According to HSE06, a N–Cu defect pair (N(O)–Cuᵢ) in quartz (silica) in P3₂21 (charge +1, spin 1/2, about C1 symmetry, nucleus: Cu with 1 N at 1.82 Å and 3 O at 1.93 to 2.31 Å, part of the defect and with the most spin) (remark: transition-metal guests' couplings missed their lab check; the orbital term is left out, and may be large) has a ⁶³Cu anisotropic hyperfine constant b (A∥ = a + 2b) of 256 MHz.